First-principles data

SrN2 (strontium pernitride) [I4/mmm]; r2SCAN+D3(BJ); in-plane ρλ product: 14.94 10⁻¹⁶ Ω m²; out-of-plane (c-axis) ρλ product: 7.177 10⁻¹⁶ Ω m²
barium vanadium phosphide (BaV2P2) [I4/mmm]; GGA-PBEsol; in-plane ρλ product: 13.35 10⁻¹⁶ Ω m²; out-of-plane (c-axis) ρλ product: 28.43 10⁻¹⁶ Ω m²; Poisson's ratio νH in the Hill approximation: 0.285
Ta-Au compound TaAu2 [I4/mmm]; r²SCAN; in-plane ρλ product: 13.54 10⁻¹⁶ Ω m²; out-of-plane (c-axis) ρλ product: 12.84 10⁻¹⁶ Ω m²
Ba-La-Ir compound BaLaIr [P3m1]; SOGGA; in-plane ρλ product: 32.54 10⁻¹⁶ Ω m²; out-of-plane (c-axis) ρλ product: 48.74 10⁻¹⁶ Ω m²